First-principles data

compound	system	method	remark	result
a-SiO2 slab with 4.1 surface OH per nm²	reaction O-H* + Ru(cymene)(chd) → O-Ru(cymene)(chd·H)* (Ru(cymene)(chd) = (1,3-cyclohexadiene)(p-cymene)ruthenium) at a full inhibitor layer of (dimethylamino)trimethylsilane (bound by SiMe3(NMe2) + H* → SiC3H9* + C2H7N; 2.8 per nm²), less one molecule per cell,, in-plane cell area 1.45 nm², pressure of the gas 10 Pa	transition-state theory on ωB97M-V//r2SCAN+rVV10	not checked against measurements; an unconfirmed saddle; one patch of a glass that a learned potential made; the product can fall back, so it assumes a further step that takes 1 s; the slab has a lower form; with estimated vibrations	log10 of the net turnover frequency in s⁻¹ at 150 °C, neglecting competing reactions -13.1; log10 of the net turnover frequency in s⁻¹ at 250 °C, neglecting competing reactions -13.7; log10 of the net turnover frequency in s⁻¹ at 350 °C, neglecting competing reactions -14.1
bare Ru(0001) surface	reaction Hf(NMe2)4 → C8H23HfN4* + H* (by C-H scission; Hf(NMe2)4 = tetrakis(dimethylamido)hafnium) at a full inhibitor layer of chlorotrimethylsilane (bound by SiMe3Cl → SiC3H8Cl* + ½ H2; 1.9 per nm²), less one molecule per cell,, in-plane cell area 1.57 nm², pressure of the gas 10 Pa	transition-state theory on rev-vdW-DF2//r2SCAN+rVV10	not checked against measurements; the inhibitors move aside, over an unknown barrier; the reference layer relaxed to a lower form; with estimated vibrations	log10 of the net turnover frequency in s⁻¹ at 150 °C, neglecting competing reactions 4.1; log10 of the net turnover frequency in s⁻¹ at 250 °C, neglecting competing reactions 4.1; log10 of the net turnover frequency in s⁻¹ at 350 °C, neglecting competing reactions 4.0
amorphous Al2O3 with 7.2 OH per nm²	reaction Mo(CO)6 → Mo(CO)5* + CO at a full inhibitor layer of 1,2,4-triazole (bound by triazole + OH* → C2H2N3* + H2O; 2.7 per nm²), less one molecule per cell,, 1.11 nm² cell, gas at 10 Pa	transition-state theory on HSE06-D3(BJ)//r2SCAN+rVV10	not checked against measurements; one patch of a glass that a learned potential made; the slab has a lower form; with estimated vibrations	log10 of the net turnover frequency in s⁻¹ at 150 °C, neglecting competing reactions -8.6; log10 of the net turnover frequency in s⁻¹ at 250 °C, neglecting competing reactions -7.0; log10 of the net turnover frequency in s⁻¹ at 350 °C, neglecting competing reactions -5.9
a-Si3N4 with 4.3 F/nm² and 4.3 NH/nm²	reaction F* + Hf(NMe2)4 → NMe2* + HfF(NMe2)3 (Hf(NMe2)4 = tetrakis(dimethylamido)hafnium), in-plane cell area 1.16 nm², pressure of the gas 10 Pa	transition-state theory on ωB97M-V//r2SCAN+rVV10	r2SCAN+rVV10 missed its lab check on sticking probabilities; its edge-sharing tetrahedra may be unusually reactive; one patch of a glass that a learned potential made; the slab has a lower form; with estimated vibrations	log10 of the net turnover frequency in s⁻¹ at 150 °C, neglecting competing reactions 0.5; log10 of the net turnover frequency in s⁻¹ at 250 °C, neglecting competing reactions -0.6; log10 of the net turnover frequency in s⁻¹ at 350 °C, neglecting competing reactions -1.3; log10 of the net turnover frequency in s⁻¹ at 450 °C, neglecting competing reactions -1.8
bare W(110)	reaction Hf(NMe2)4 → Hf(NMe2)3* + NMe2* (Hf(NMe2)4 = tetrakis(dimethylamido)hafnium) at a full inhibitor layer of hexamethyldisilazane (bound by SiMe3(NHSiMe3) → Si2C6H18N* + ½ H2; 2.0 per nm²), 1.48 nm² cell, gas at 10 Pa	transition-state theory on rev-vdW-DF2//r2SCAN+rVV10	not checked against measurements; from a constrained structure, not a true saddle; the final products' energy is unknown; the inhibitors move aside, over an unknown barrier; with estimated vibrations	log10 of the net turnover frequency in s⁻¹ at 150 °C, neglecting competing reactions -43.9; log10 of the net turnover frequency in s⁻¹ at 250 °C, neglecting competing reactions -36.9; log10 of the net turnover frequency in s⁻¹ at 350 °C, neglecting competing reactions -32.1